r²SCAN gives a Ta_Zn center in InGaZnO4 (IGZO) (No. 160) (1/4 substitution) (remark: doubtful) a substitution energy of 1.33 eV.

PET-OMAD-S (machine-learned potential) predicts that the (11-20) facet of LiInSe2 (lithium indium diselenide) (No. 166) (film thickness 11.7 Å) has a surface energy of 0.47 J/m2.

HSE gives the magnesium scandium selenide Mg4ScSe5 (No. 139) a density of states within about 0.2 eV of the Fermi level of 0.196 states/eV per atom.

HSE gives the (110) facet of nickel aluminum phosphide NiAlP (No. 216) (film thickness 15.4 Å) (remark: doubtful: it includes the strain energy of another functional's geometry) a surface energy of 1.17 J/m2.

PET-OMat-S (machine-learned potential) predicts that the Ta-Rh-Ni-Zn compound TaRhNiZn (No. 119) has a volume of 14.0 Å³/atom.

GGA-PBEsol gives the Ta-Ti-Co compound TaTiCo6 (No. 65) a net moment of 0.63 μB/atom.

MVS predicts that a neutral V_As center (site 4 of 4) in Ga2Al3PAs4 (No. 160) (supercell size: 70 atoms) (remark: doubtful: the moment doesn't fit the electron count, so bands are partly filled on this k-mesh) has a net spin moment of the cell of 1.297 μB and a largest spin moment on one atom of 0.238 μB.

GGA-PBEsol predicts that La2Pd6In (P-3m1) has a calculated band gap of 0.00 eV.

r²SCAN0 predicts that Cs2PtI2Br2 (No. 25) has a volume of 46.6 Å³/atom.

MS-B86bl predicts that a Sb_Te center (next to 3 Cd and 1 Hg) in magnesium cadmium mercury telluride MgCd2Hg4Te7 (No. 8) (1/21 substitution) has a calculated gap between filled and empty levels of 0.000 eV.

GGA-PBEsol gives LiYPo2 (No. 166) an energy of formation of -1.04 eV/atom.

r²SCAN+rVV10 gives a P_O center in ScOF (scandium oxyfluoride) (No. 62) (1/16 substitution) a calculated widest gap near the Fermi level of 2.026 eV and a calculated gap between filled and empty levels of 1.028 eV.

r²SCAN gives a neutral V_S center (site 4 of 5) in Hf2TaS5Te (No. 156) (supercell size: 36 atoms) a density of states within about 0.4 eV of the Fermi level of 0.421 states/eV per atom.

optPBE-vdW predicts that a Fe_Mn center in Mn-Ni compound MnNi7 (No. 225) (1/4 substitution) (remark: doubtful: it includes the strain energy of another functional's geometry) has a substitution energy of 0.13 eV.

Experiment gives SnO2 (P42/mnm) an ionisation energy of 8.6 eV. HSE06@PBE gives a 2D slab of SnO2 (tin dioxide) (No. 164) (layer count 2) an ionization energy of 9.59 eV.

DFT-LDA predicts that a neutral H interstitial in La9ScSn2 (P4/mmm) (24-atom cell) has a density of states within about 0.4 eV of the Fermi level of 1.219 states/eV per atom.

r²SCAN gives Zn substituting for Ni (12-fold site) in Ni7As2Te (I4/mmm) (2.86% Zn) a density of states within about 0.4 eV of the Fermi level of 0.698 states/eV per atom.

r²SCAN predicts that the magnesium copper phosphide MgCuP (No. 186) has a hole mass (harmonic mean over directions) of 0.272 m_e.

HSE gives a neutral P_As center (site 2 of 5) in InAl7PAs7 (No. 8) (supercell size: 32 atoms) a calculated widest gap near the Fermi level of 2.022 eV and a calculated gap between filled and empty levels of 2.022 eV.

GGA-PBEsol predicts that the (10-10) surface of Nb6FeAs2 (P-62m) (6.1 Å film) has a surface energy of 1.95 J/m2.

HSEsol gives a neutral Al_Mg center in Mg-Ir-Al compound Mg2IrAl3 (No. 194) (supercell size: 36 atoms) a density of states within about 0.4 eV of the Fermi level of 0.322 states/eV per atom.

HSE predicts that a slab model of the (110) surface of Sc-Pt-Ag-In compound ScPtAgIn (~12 Å thick) (remark: doubtful) has a density of states within about 0.2 eV of the Fermi level of 0.354 states/eV per atom.

HSE gives Nb4Mo2Si3Ge (Amm2) a calculated band gap of 0.00 eV.

HSE12s predicts that L12 TiPd3 (Pm-3m) has a density of states within about 0.4 eV of the Fermi level of 0.534 states/eV per atom.

PBEsol+DMFT predicts that the (010) facet of hafnium chromium nitride Hf2CrN3 (No. 71) (film thickness 8.9 Å) has a largest lasting moment of a d shell in the paramagnet of 3.731 μB and a largest instantaneous moment of a d shell of 3.843 μB.

MEAM (force field) predicts that the (100) facet of Ti-Ni compound TiNi8 (No. 139) (film thickness 14.9 Å) has a surface energy of 2.26 J/m2.

HSE gives the (10-11) facet of Ru-Rh compound Ru2Rh (No. 164) (film thickness 9.2 Å) (remark: doubtful: it includes the strain energy of another functional's geometry) a surface energy of 3.10 J/m2.

HSE03 gives the (001) facet of magnesium ruthenium oxide MgRuO4 (No. 13) (film thickness 7.6 Å) (remark: doubtful: it includes the strain energy of another functional's geometry) a surface energy of 0.60 J/m2.

GGA-PBEsol predicts that the (010) surface of Ba2ThCu2S5 (C2/m) (8.1 Å film) has an ionization energy of 3.95 eV.

SevenNet-l3i5 (machine-learned potential) gives a P_S center (5-fold site) in SnGe3S2Te2 (No. 6) (1/8 substitution) a substitution energy of 0.74 eV.

GGA-PBEsol predicts that a neutral Ge-on-Ni antisite (site 2 of 3) in Ru3Pd2Ni3Ge8 (Pm) (32-atom cell) has a density of states within about 0.4 eV of the Fermi level of 0.390 states/eV per atom.

GGA-PBEsol predicts that fergusonite samarium niobate(010) surface (film thickness 5.5 Å) has a mean distance to the nearest neighbour of 1.912 Å, a distance between the film's outermost nuclei of 4.667 Å and a shortest distance between two atoms of 1.823 Å.